{"compound": "SnMoSe4", "system": "Te substituting for Se (next to 2 Mo and 1 Sn) in a sheet, 1 out of 24", "method": "optB86b-vdW", "remark": "doubtful", "work function [eV]": 5.46}
{"compound": "AgCu3In", "space_group": "P-1", "system": "neutral vacant In site, relative to the pure elements, supercell of 30 atoms", "method": "DFT (r2SCAN)", "formation energy E_f [eV]": 1.42}